Calculations on the reaction O-H* + AlMe3 → O-AlMe2* + CH4 (first ligand exchange) on amorphous Al2O3 surface bearing 7.2 OH groups per nm² (A = 1.11 nm² per surface cell) with r²SCAN+rVV10 (remark: one patch of a glass that a learned potential made) yield a d_Al-O (new bond, final state) of 1.84 angstrom.
Calculations on the reaction O-H* + AlMe2(OiPr) → O-AlMe(OiPr)* + CH4 (first ligand exchange) on hydroxylated (0001) surface of wurtzite-type ZnO, bearing 5.6 bridging OH groups per square nanometre (A = 1.08 nm² per surface cell) with r²SCAN+rVV10 (remark: the polar slab has an unscreened field) yield a d_Al-O (new bond, final state) of 1.78 angstrom.